First-principles data

With DFT-HSE06, we obtain for intermetallic HfPdRuGa [F-43m, No. 216] (keeping the HfPdNiGa lattice) a N(E) within ~0.2 eV of EF of 0.541 states/eV per atom, an average electron speed at the Fermi level of 5.158 10⁵ m/s, a C11 of 161.8 GPa, a C12 of 252.8 GPa and a C44 of 95.27 GPa.
With MS2, we obtain for intermetallic Ag3In [I4/mmm, No. 139] (+0.8% [001] uniaxial strain) a N(E) within ~0.2 eV of EF of 0.296 states/eV per atom and an average electron speed at the Fermi level of 12.58 10⁵ m/s.